Ge3Ni5Sr [Cmcm] by r2SCAN → spectral width of the hyperbolic regime 0.00 eV, mean ε2 over 800–2500 nm (interband only, no Drude term) 41
ordered ZnI0.5Br1.5 [Pmm2] by r2SCAN+rVV10 → electron effective mass along [010] 0.28 m0, effective electron mass in the a direction 0.30 m0, electron effective mass along the c axis 0.33 m0
perovskite manganese titanate by r2SCAN+U → net spin moment 0.0 μ_B/atom
Mg2In2Se4S [P-3m1] by r2SCAN+rVV10 → volume 25 Å³ per atom
HPRaZn [P3m1] by r2SCAN → E_form -0.7 eV/atom
C24H20Br2N2O4 [P-1] by r2SCAN+rVV10 → elastic constant C11 21.8 GPa, elastic constant C12 6.1 GPa, elastic constant C13 9.1 GPa, elastic constant C22 21.2 GPa, elastic constant C23 7.3 GPa, elastic constant C33 16.5 GPa
AuMg4Sn3 [P4/mmm] by r2SCAN → theoretical band-gap energy (incl. SOC) 0.00 eV
Hf2IrRh [Pmmn] by r2SCAN → ρλ along the worst axis 14.4 ×10⁻¹⁶ Ω m²
CTa2Te2 [R-3m] by r2SCAN+rVV10 → bulk modulus 60 GPa
Co2MgY2 [Immm] by r2SCAN → electronic density of states at the Fermi level N(EF) 0.55 per eV per atom
Ba2Se4SnSr [P2/m] by r2SCAN+rVV10 → average Ba Bader charge 1.42 e, average Sr Bader charge 1.51 e, average Sn Bader charge 0.95 e, average Se Bader charge -1.32 e
BaPdSiSn2 [I4mm] by r2SCAN → plasma frequency 4.30 eV, Fermi-surface rms average of vF 7.58 ×10⁵ m/s, electrical resistivity times electron MFP 21.1 ×10⁻¹⁶ Ω m², minimum plasma frequency 3.89 eV, largest principal value of ωp 4.49 eV, best-axis ρλ 20.1 ×10⁻¹⁶ Ω m²